{"formula": "La3CBr5", "sg": "C2/c", "xc": "HSE06", "calculated minimum vertical gap between the valence and conduction bands [eV]": 3.12, "calculated fundamental gap including spin–orbit effects [eV]": 2.99}
{"formula": "SrLiBO3", "sg": "P21/c", "lab value": "SrLiBO3 (P21/c): optical gap 5.81 eV (powder, sol-gel phosphor host, Gd-doped samples studied, diffuse reflectance)", "xc": "HSE06", "calculated minimum vertical gap between the valence and conduction bands [eV]": 6.49, "calculated fundamental gap including spin–orbit effects [eV]": 6.23}
{"formula": "IrBi2Se4Cl", "sg": "C2/m", "xc": "HSE06", "calculated minimum vertical gap between the valence and conduction bands [eV]": 1.22, "calculated fundamental gap including spin–orbit effects [eV]": 1.07, "calculated E_g^dir (with SOC) [eV]": 1.17}
{"formula": "AuGeTeO6", "sg": "C2/c", "xc": "HSE06", "calculated minimum vertical gap between the valence and conduction bands [eV]": 2.12, "calculated fundamental gap including spin–orbit effects [eV]": 2.00}